an unsaturated As bond with As, Ga and In back-bonds, one each, near the interface of Al2O3 on As-terminated In0.5Ga0.5As(001) (1.3 Å into the In0.5Ga0.5As from interface 1, the upper As-terminated (001) face of In0.5Ga0.5As against Al2O3, total charge 0, reaction: among the atoms of As-H + HCl, a step that breaks As-H and As-H and forms H-H) was studied in DFT-r2SCAN (remark: one path at one site in one model; a more direct path may be much lower; not checked against measurements), where its energy of the transition state relative to the neutral passivated site alone and HCl in the gas equals 0.97 eV.